## CoNiSi4 (space group I41/amd), (110) surface, 7.6 Å film
LDA results
calculated band gap: 0.0 eV

## ordered Sc0.6Al0.4N (space group No. 12)
MACE-MPA-0 (machine-learned potential) results
shear modulus (Hill average): 138.0 GPa
Young's modulus (Hill average): 341.4 GPa